Calculated properties

ordered Cs₁.₅K₀.₅AgSb [Pm]; DFT-PBE; minimum first-shell distance around Cs 3.845 Å; d_max from Cs to its first coordination shell 4.892 Å
vacancy-ordered layered perovskite Bi₂Cs₃Br₉, +1.5% uniaxial deformation along [11̄00]; DFT-PBEsol (remark: doubtful); minimum first-shell distance around Cs 3.883 Å; d_max from Cs to its first coordination shell 4.071 Å